Simulation summary

m-ZrO2, nitrogen–calcium defect pair (N_O–Ca_Zr) by DFT-r2SCAN (remark: the host may rearrange around N_O(+3)) → Eb for Ca_Zr′′ + N_O^{•••} ⇌ (Ca_Zr–N_O)^{•} (> 0 is attractive) 2.10 eV
rhombohedral LaAlO3, hafnium–hafnium defect pair (Hf_Al–Hf_Al) by DFT-HSE06 (remark: the host may rearrange around Hf_Al–Hf_Al(0)) → Eb for neutral pair from neutral constituents (> 0 is attractive) 0.89 eV
alpha-quartz GeO2, vacancy–vacancy defect pair (V_O–V_O) by DFT-HSE06 → Eb for Fermi energy at the conduction band edge (> 0 is attractive) 0.46 eV
alpha-Al2O3 (R-3c), Cl on O's site next to Hf on Al's site by DFT-HSE06 → Eb for Fermi energy at the valence band edge (> 0 is attractive) -0.47 eV, Eb for Fermi energy at mid-gap (> 0 is attractive) -0.47 eV
Ge-I, indium–aluminum defect pair (In_Ge–Al_Ge) by DFT-HSE06 → Eb for Fermi energy at the valence band edge (> 0 is attractive) -0.19 eV, Eb for Fermi energy at mid-gap (> 0 is attractive) -0.68 eV, Eb for Fermi energy at the conduction band edge (> 0 is attractive) -0.71 eV, Eb for neutral pair from neutral constituents (> 0 is attractive) -0.19 eV
low quartz (SiO2), carbon–aluminum defect pair (C_O–Al_Si) by DFT-HSE06 (remark: Al_Si–C_O(-3) is lower with its parts further apart; Al_Si–C_O(-3) may not be converged) → Eb for Fermi energy at the conduction band edge (> 0 is attractive) -2.17 eV